NaLiCuOF2 [Amm2] / r²SCAN (remark: the magnetic order is undecided) / maximum local magnetic moment: 0.63 Bohr magnetons / saturation magnetisation μ_0M_s: 0.01 T / absolute DOS spin polarization at EF: 1 % / energy change from FM to the most stable non-FM ordering: -26 meV per magnetic atom
Be4P2S(103) slab [P4_2/nmc] / r2SCAN+rVV10 / specific surface energy: 0.93 J m-2
manganese zirconium selenide MnZrSe3 [R3c] / r2SCAN+rVV10 / V/N: 23.4 Å3/atom
magnesium zinc technetium oxide MgZnTc2O6 [R3] / r²SCAN / mass density: 5.96 g/cm^3 / formation energy ΔEcp relative to the most competing phases: 46 meV/atom / cohesion energy: 5.17 eV per atom